DFT results

When H impurity replacing O at the 180° DW on (010) in the polar o-phase (Pca2_1) of HfO₂ (with the tetragonal pattern kept and the polar layers in register, charge +1, defect at (0.25, 0.25, 0.25) of the non-polar parent's cell, 4-fold O site, one defect per 53 Å² of wall, wall moving with oxygen staying in its cation tetrahedron) is calculated with HSE06 on r2SCAN+rVV10 geometries (remark: not checked against measurements), the barrier for the same area of wall without the defect is 0.254 eV.
When one Ni atom on free-standing graphene with a single C vacancy under 4% biaxial tensile strain is calculated with rev-vdW-DF2 on r2SCAN+rVV10 geometries (remark: not checked against measurements; leaving the opening costs more), the barrier to pass through the sheet from where it lands is 1.08 eV.